At the DFT (r2SCAN) level, melt-quenched amorphous In$_{0.57}$Sn$_{0.28}$Al$_{0.15}$O$_{1.64}$ (remark: a learned potential made the glass) shows a static relative permittivity of 15.5.

According to DFT (r2SCAN), melt-quenched amorphous silicon barium oxynitride (Ba/(Si+Ba) = 0.35, N/(N+O) = 0.54) (remark: a learned potential made the glass) has a static relative permittivity of 11.6.

According to DFT (r2SCAN), melt-quenched amorphous Si$_{0.42}$N$_{0.22}$O$_{0.1}$H$_{0.26}$ (ρ = 2.131 g/cm³) (remark: a learned potential made the glass) has a static relative permittivity of 7.33.

According to DFT (r2SCAN), melt-quenched amorphous Ge$_{0.5}$Sb$_{0.11}$Se$_{0.39}$ (remark: a learned potential made the glass) has a static relative permittivity of 23.5.

According to DFT (r2SCAN), melt-quenched amorphous Ti$_{0.71}$Ge$_{0.18}$Nb$_{0.11}$O$_{2.055}$ (remark: a learned potential made the glass) has a static relative permittivity of 22.2.

According to DFT (r2SCAN), melt-quenched amorphous Y$_{0.7}$Zr$_{0.18}$Ti$_{0.12}$O$_{1.65}$ (remark: a learned potential made the glass) has a static relative permittivity of 20.0.

According to DFT (r2SCAN), melt-quenched amorphous Nb$_{0.47}$Hf$_{0.45}$Al$_{0.08}$O$_{2.195}$ (remark: a learned potential made the glass) has a static relative permittivity of 19.9.

At the DFT (r2SCAN) level, melt-quenched amorphous Al$_{0.52}$Lu$_{0.4}$Zr$_{0.08}$O$_{1.54}$ (remark: a learned potential made the glass) shows a static relative permittivity of 12.0.